Simulation summary

the first intermediate in the aqueous cleavage of the Si-O bond of Si(OSiH3)2(OH)-OH (a cluster model of SiO2) by F⁻ with NH4⁺ (3 further explicit waters, etchant at 1 mol/L, its parts already together, associative path; at this point: adduct) was studied in B3LYP-D4/C-PCM, where its d(Si–O) for the bond to the leaving group equals 1.675 angstrom, its d(Si–F) of the new bond equals 1.750 angstrom and its angle between the newly bound group and the leaving group at the reaction center equals 87 °.
Within B3LYP-D4/C-PCM, the second intermediate in the aqueous cleavage of the Si-O bond of SiF₃-OSiH₃ (a cluster model of SiO₂) by water (4 further explicit waters, in pure water, associative path; at this point: adduct) is found to have a d(Si–O) for the bond to the leaving group of 1.670 angstrom.
Within B3LYP-D4/C-PCM, the first transition state in the aqueous cleavage of the Si-O bond of Si(OSiH3)(OH)2-OH (a cluster model of SiO2) by HF with HCl (3 further explicit waters, etchant at 1 mol/L, its parts already together, associative path; at this point: Si-F forms and 3 H transfers) is found to have a d(Si–O) for the bond to the leaving group of 1.639 angstrom, an imaginary frequency magnitude of 236 cm^-1, a forming Si–F bond distance of 2.184 angstrom and a forming bond–leaving group bond angle of 81 °.
aqueous Si(OH)3-OC(O)CH3 (before any attack on the bond shown by the dash) was studied in B3LYP-D4/C-PCM, where its d(Si–O) for the bond to the leaving group equals 1.675 angstrom.
Within B3LYP-D4/C-PCM, the second transition state of Si-O bond rupture in Si(OSiH₃)₃-OSiH₃, modelling SiO₂, by OH⁻(aq) with N(CH₃)₄⁺(aq) (3 further explicit waters, etchant at 1 mol/L, its parts already together, associative path; at this point: Si-O breaks) is found to have a d(Si–O) for the bond to the leaving group of 2.383 angstrom and an imaginary frequency magnitude of 158 cm^-1.
Within B3LYP-D4/C-PCM, the first intermediate in the aqueous cleavage of the Si-O bond of Si(OH)3-OSi(OSiH3)3 (a cluster model of SiO2) by H3PO4 (3 further explicit waters, etchant at 1 mol/L, associative path; at this point: adduct) is found to have a d(Si–O) for the bond to the leaving group of 1.677 angstrom.
the first intermediate in the aqueous cleavage of the Si-O bond of Si(OSiH3)(OH)2-OSiH3 (a cluster model of SiO2) by HF2⁻ (6 further explicit waters, etchant at 1 mol/L, associative path; at this point: adduct) was studied in B3LYP-D4/C-PCM, where its d(Si–O) for the bond to the leaving group equals 1.720 angstrom, its d(Si–F) of the new bond equals 1.820 angstrom and its angle between the newly bound group and the leaving group at the reaction center equals 178 °.
the SiGe model cluster Si(GeH₃)₃-OH at the second transition state of its silicon–oxygen bond scission by HF in aqueous medium (3 further explicit waters, etchant at 1 mol/L, associative path; at this point: Si-O breaks and 2 H transfers) was studied in B3LYP-D4/C-PCM, where its d(Si–O) for the bond to the leaving group equals 1.890 angstrom and its imaginary frequency magnitude equals 414 cm^-1.